Task: estimate the EAM (force field) result for the (11-20) surface of L11 NiCu [R-3m] (3.7 Å film).
Answer: surface energy per unit area 2.9 J m⁻²

Task: estimate the PET-OMat-S (machine-learned potential) result for intermetallic Pt3LiPd [P2/m, no. 10].
Answer: incompressibility 174 GPa

Q: What does r2SCAN+D3(BJ) give for In2Te5 [Cmc21]?
A: The E_form is -0.3 eV per atom.
When In2Te5 (phase not stated) is measured, the formation enthalpy is -175.3 kJ/mol (298.15 K).

Q: What does r2SCAN give for PtGe2 [Pnnm] (under +1% of biaxial strain in the (100) plane)?
A: The mean density of states in a window of roughly ±0.4 eV centred on E_F is 0.378 states/eV per atom.

Q: What does LDA give for the (110) facet of cobalt nickel cadmium germanide CoNiCdGe [P4mm, no. 99] (4.0-Å-thick slab) (remark: doubtful: it includes the strain energy of another functional's geometry)?
A: The surface energy per unit area is 1.5 J m⁻².

Task: estimate the LDA result for a (100)-oriented alpha-bismuth trioxide surface (10.8-Å-thick slab).
Answer: EA 2.2 eV

Q: What does PBE give for GeSiN2O [Cm, no. 8]?
A: The V/N is 13 A^3/atom.

Q: What does rev-vdW-DF2 give for an ultrathin sheet of massicot (plumbous oxide) (N = 2 layers)?
A: The calculated band-gap energy is 2.4 eV.
Measurements on bulk PbO (massicot (β), Pbcm) find a band gap of 2.8 eV (approximate value).

Q: What does MACE-MPA-0 (machine-learned potential) give for the cesium rubidium lithium iodide CsRbLi4I6 [C2/m, no. 12] (remark: doubtful: the cell and its end members may not have kept one structure)?
A: The ΔH_mix relative to CsLi2I3 (Immm) and RbLi2I3 (Immm) is 1.101 meV/atom.

Task: estimate the r2SCAN+rVV10 result for an ultrathin sheet of GeBi2Se4 [R3m, no. 160] (1-layer slab).
Answer: E_form -0.3 eV per atom

Task: estimate the r2SCAN result for an ultrathin sheet of vanadium(IV) sulfide [P-3m1, no. 164] (N = 3 layers).
Answer: WF 5.6 eV

Task: estimate the PW91+U result for the vanadium niobium oxide VNbO4 [P-421m, no. 113].
Answer: net magnetization 0.3 μB/atom

Q: What does PBE+D3(BJ) give for neutral Se_Bi in lithium bismuth selenide LiBiSe2 [R-3m, no. 166] (vs. pure elements, 28 atoms/cell) (remark: doubtful: it includes the strain energy of another functional's geometry)?
A: The defect formation enthalpy ΔH_f is 2.7 eV.

Q: What does PET-OMat-S+D3(BJ) (machine-learned potential) give for the gallium aluminum arsenide Ga4AlAs5 [I-4, no. 82]?
A: The E_form is -0.3 eV per atom.

Task: estimate the PBE+D3(BJ) result for I_Te (6-fold site) in Sb2SeTe2 [C2/m, no. 12] (1-in-12 replacement).
Answer: length of lattice vector a 7.279 Å, length of lattice vector b 4.264 Å, c 19.42 Å, mean distance between the dopant and its 6 nearest neighbours 3.272 Å and lattice volume change on a per-atom basis 0.813 %

Q: What does PBE give for intermetallic Mn3Ga [P-6m2, no. 187] (remark: doubtful)?
A: The calculated band-gap energy is 0.0 eV.
Experimentally, Mn3Ga (tetragonal DO22, I4/mmm) has a band gap of 0 eV (a metal, no gap).

Task: estimate the r2SCAN result for neutral V_C in calcium dicarbide [I4/mmm, no. 139] (supercell size: 48 atoms, chemical potential limit: Ca-rich).
Answer: defect formation enthalpy ΔH_f 3.0 eV

Q: What does PBE give for a (100)-oriented slab of Ru2GeSi (about 10 Å thick, with lead in place of the outermost germanium)?
A: The mean density of states in a window of roughly ±0.2 eV centred on E_F is 0.842 states/eV per atom.

Q: What does PBEsol give for NbMoCo4 [F-43m]?
A: The length of lattice vector a is 6.581 Å.

Q: What does PBE0@PBE give for a (100)-oriented In2Ba4S5Te2 surface [P4/mbm, no. 127] (4.2-Å-thick slab)?
A: The calculated band-gap energy is 3.2 eV.

Task: estimate the PBEsol result for neutral Ni_Al (next to 2 Co and 6 Ni) in intermetallic CoNi2Al3 [P-3m1, no. 164] (calculated in a cell of 36 atoms).
Answer: mean density of states in a window of roughly ±0.4 eV centred on E_F 0.632 states/eV per atom, spin polarization P close to the Fermi level -4.98 %, net magnetic moment of the simulation cell (spin only) 1.824 μB and maximum local spin moment 0.312 μB

Q: What does PBEsol give for PbSnSi3Ge5 [P1, no. 1]?
A: The V/N is 24 A^3/atom.

Q: What does PBE give for a (10-10)-oriented Cs2ClBr surface [R-3m, no. 166] (8.9-Å-thick slab)?
A: The average nearest-neighbor distance ⟨d_NN⟩ is 3.372 Å, the film thickness (nucleus to nucleus) is 8.723 Å and the shortest interatomic contact is 3.183 Å.

Q: What does PET-MAD-S 1.6 (machine-learned potential) give for the potassium barium antimonide K5Ba2Sb3 [I4/mmm, no. 139]?
A: The elastic stiffness constant C44 is 8.70 GPa and the maximum zone-centre phonon frequency ω_max of the modelled cell is 133.2 cm⁻¹.

Q: What does r2SCAN give for a neutral As-on-Sb antisite in CuPt-ordered Ga2AsSb [R3m] (28-atom cell) (remark: doubtful)?
A: The mean density of states in a window of roughly ±0.4 eV centred on E_F is 0.016 states/eV per atom.

Task: estimate the LDA result for a (100)-oriented SnSi4C3Ge2 surface [I-4m2, no. 119] (6.9-Å-thick slab) (remark: doubtful: it includes the strain energy of another functional's geometry).
Answer: surface energy per unit area 1.3 J m⁻²

Task: estimate the HSE06 result for a neutral S-on-Mo antisite in a sheet of MoS2 (under -2.4% of biaxial strain in its plane, 36-atom cell) (remark: doubtful).
Answer: calculated widest DOS gap near the Fermi level E_F 0.811 eV

Q: What does LDA give for Zn substituting for Al in Hf2CuAl3 [R-3m] (1 in 12) (remark: doubtful: it includes the strain energy of another functional's geometry)?
A: The energy of substitution is 0.4 eV.

Q: What does revPBE give for the (010) surface of WP2 [Cmc21] (16.7 Å film)?
A: The WF is 4.8 eV.

Task: estimate the PBEsol result for lead nickel tungstate [Fm-3m, no. 225].
Answer: net magnetization 0.2 μB/atom

Task: estimate the PBEsol result for Fe substituting for Ir in Ir2Zn11 [I-43m] (1 in 4).
Answer: mean density of states in a window of roughly ±0.4 eV centred on E_F 0.340 states/eV per atom, spin polarization P close to the Fermi level -23.49 %, net magnetic moment of the simulation cell (spin only) 2.123 μB and maximum local spin moment 1.882 μB

Task: estimate the LDA result for CrCo2Si Heusler alloy.
Answer: length of lattice vector a 5.525 Å